Calculations on MgLu (space group No. 166) with GGA-PBEsol yield an electronic DOS in a window of about ±0.4 eV centered on the Fermi energy of 0.966 states/eV per atom, an isotropic shear modulus μ (Hill approximation) of 25.91 GPa, a Hill-averaged Young's modulus of 65.81 GPa, a second-order elastic constant C$_{11}$ of 99.43 GPa, a second-order elastic constant C$_{12}$ of 28.16 GPa and a second-order elastic constant C$_{13}$ of 14.88 GPa.
With PET-OMat-S (machine-learned potential), we obtain for KNaTe (space group No. 129) a second-order elastic constant C$_{44}$ of 9.16 GPa, a polycrystalline Poisson's ratio ν (Hill average) of 0.260, a polycrystalline P-wave velocity of 3.129 km/s, a polycrystalline transverse sound velocity of 1.781 km/s and an elastic Debye temperature θ$_D$ of 178.8 K.
With MACE-MPA-0 (machine-learned potential), we obtain for delafossite YCuO$_2$ (space group No. 166) a V/N of 15.9 Å³/atom.
Calculations on L11 NiCu with EAM (force field) yield a V/N of 11.3 Å³/atom.
With DFT-LDA, we obtain for breithauptite (NiSb) (space group P63/mmc) (+1.5% uniaxial strain along [0001]) a calculated band gap of 0.00 eV.
Calculations on Be (space group P63/mmc) (at 2.5 GPa) with MACE-MPA-0 (machine-learned potential) (remark: without LO-TO splitting) yield a highest optical phonon frequency at Γ of 706 cm^-1.
Calculations on CsCl-type YCu with GGA-PBEsol yield a V/N of 20.1 Å³/atom.
Calculations on ordered Ga$_{0.5}$Al$_{0.5}$N (space group No. 156) (+2% (0001) biaxial strain) with AM05 yield a calculated band gap of 2.67 eV.